{"compound": "Ni3Co2Fe5", "space_group": "P2/m", "system": "platinum replacing iron (PtFe) (site 2 of 3), with 10% platinum", "method": "PBEsol", "near-Fermi-level density of states (DOS, window half-width ≈ 0.4 eV) [states/eV per atom]": 0.975, "spin polarization ratio near the Fermi energy [%]": -30.43, "net μ_spin per cell [μ_B]": 32.87, "maximum site-projected spin moment [μ_B]": 2.629}
{"compound": "rock-salt LaP", "system": "strontium replacing lanthanum (SrLa), 1 out of 16", "method": "AM05", "remark": "doubtful", "near-Fermi-level density of states (DOS, window half-width ≈ 0.4 eV) [states/eV per atom]": 0.240}